Simulation summary

- Y2InGa3O9 (P63cm): r2SCAN meta-GGA magnetic moment per atom 0.00 Bohr magnetons per atom
- HfZrRh2Sb2 (P-4m2): r2SCAN meta-GGA magnetic moment per atom 0.00 Bohr magnetons per atom
- CdZnSeS (R3m): HSE06 hybrid DFT magnetic moment per atom 0.00 Bohr magnetons per atom
- BiTaO4 (C2/c): r2SCAN+rVV10 magnetic moment per atom 0.00 Bohr magnetons per atom
- CaAl2Ge2 (Pnma): r2SCAN meta-GGA magnetic moment per atom 0.00 Bohr magnetons per atom
- LiMoO2 (I41/amd): r2SCAN+U magnetic moment per atom 0.00 Bohr magnetons per atom
- Cu3TiTe4 (P-43m): r2SCAN+rVV10 magnetic moment per atom 0.00 Bohr magnetons per atom
- La2Ge (I4/mmm): r2SCAN meta-GGA magnetic moment per atom 0.15 Bohr magnetons per atom
- RhGeTe (Pbca): r2SCAN meta-GGA magnetic moment per atom 0.00 Bohr magnetons per atom
- K2PdTeSe (Imm2): vdW-DF3-opt2 magnetic moment per atom 0.00 Bohr magnetons per atom
- AgAu4I5 (C2221): HSEsol magnetic moment per atom 0.00 Bohr magnetons per atom
- CaHgTi2O6 (Cmcm): r2SCANh magnetic moment per atom 0.00 Bohr magnetons per atom
- Rb4Si5O12 (P42/n): r2SCAN meta-GGA magnetic moment per atom 0.00 Bohr magnetons per atom
- Tl8YBi7O16 (P2): r2SCAN meta-GGA magnetic moment per atom 0.00 Bohr magnetons per atom
- WSi4As2P4 (P-6m2): rev-vdW-DF2 magnetic moment per atom 0.00 Bohr magnetons per atom
- perovskite FeTiO3 (Pnma): r2SCAN+U magnetic moment per atom 0.00 Bohr magnetons per atom
- In3O (I4/mmm): r2SCAN meta-GGA magnetic moment per atom 0.00 Bohr magnetons per atom
- MgBeSiS4 (I-4): r2SCAN meta-GGA magnetic moment per atom 0.00 Bohr magnetons per atom
- LiMn3AsTe3 (R3m): r2SCAN meta-GGA (remark: the magnetic order is undecided) magnetic moment per atom 0.00 Bohr magnetons per atom
- Lu2SnC (R-3m): r2SCAN meta-GGA magnetic moment per atom 0.00 Bohr magnetons per atom
- Mg5Ga3 (I4/mcm): r2SCAN meta-GGA magnetic moment per atom 0.00 Bohr magnetons per atom
- KSc4SbS4 (P6_3/mmc): r2SCAN meta-GGA magnetic moment per atom 0.00 Bohr magnetons per atom
- Mn2HfO6 (P-31m): r2SCAN+U magnetic moment per atom 0.00 Bohr magnetons per atom
- A15 Mo3Ge (Pm-3n): GGA-PBEsol magnetic moment per atom 0.00 Bohr magnetons per atom